Calculated properties

DFT (r2SCAN) gives Fe16Al4Ge3O32 (P1) (remark: the magnetic order is undecided) a largest atomic magnetic moment of 3.70 μ_B, a μ_0M_s of 0.53 T and a lowest energy among non-FM spin configurations, referenced to FM of -42 meV per magnetic atom. DFT (r2SCAN) gives Cu2Ru2O5 (P2_1) a largest atomic magnetic moment of 0.99 μ_B, a μ_0M_s of 0.00 T and a modulus of the electron spin polarization P(E_F) of 0.00 %. DFT (r2SCAN) gives Ca4AgO5 (C2/m) (remark: the magnetic order is undecided) a largest atomic magnetic moment of 0.41 μ_B, a μ_0M_s of 0.09 T and a lowest energy among non-FM spin configurations, referenced to FM of -4 meV per magnetic atom. DFT (r2SCAN) predicts that FeSi (P2_1/c) has a largest atomic magnetic moment of 1.29 μ_B, a μ_0M_s of 0.00 T, a modulus of the electron spin polarization P(E_F) of 0.00 % and a lowest energy among non-FM spin configurations, referenced to FM of -17 meV per magnetic atom. When FeSi (phase not stated) is measured, the saturation moment per atom is 0.1 μB (5 K, disordered alloy, per Fe atom, magnetisation measurements).